Simulation summary

GGA-PBE gives TiSi3O8 [C2] (under 9 GPa) a directional harmonic mean hole mass ⟨1/m_h*⟩⁻¹ of 1.810 m_e. PBE+D3(BJ) gives tungsten sulfide selenide [P-6m2] (under uniaxial strain of -1.5% in the [11-20] direction) a directional harmonic mean hole mass ⟨1/m_h*⟩⁻¹ of 0.836 m_e, a strain energy per atom of 3.050 meV per atom and a longitudinal stress in uniaxial tension (+) or compression (−) of -3.469 GPa. PBE+D3(BJ) predicts that SrGa2As2 [P21/c] has a directional harmonic mean hole mass ⟨1/m_h*⟩⁻¹ of 0.562 m_e. LDA gives AlIn5N6 [P31m] a directional harmonic mean hole mass ⟨1/m_h*⟩⁻¹ of 0.180 m_e. GGA-PBE gives orthorhombic zinc germanium dinitride [Pna21] ((001)-plane biaxial strain: +1%) a directional harmonic mean hole mass ⟨1/m_h*⟩⁻¹ of 0.419 m_e, a strain energy per atom of 2.511 meV per atom and a mean biaxial stress (tension positive) of 3.533 GPa. GGA-PBE gives CaMn2O4 [C2/c] a directional harmonic mean hole mass ⟨1/m_h*⟩⁻¹ of 1.874 m_e and a largest local magnetic moment (spin contribution) of 3.484 μB. As measured, CaMn2O4 (orthorhombic, Pbcm) has an ordered moment of 3.6 μB (for Mn, 4.2 K). GGA-PBEsol gives NaCO2 [P21/c] (+0.5% uniaxial strain along [010]) (remark: doubtful) a directional harmonic mean hole mass ⟨1/m_h*⟩⁻¹ of 5.644 m_e. GGA-PBE predicts that ordered Ga0.5Al0.5Sb [Cm] has a directional harmonic mean hole mass ⟨1/m_h*⟩⁻¹ of 0.098 m_e.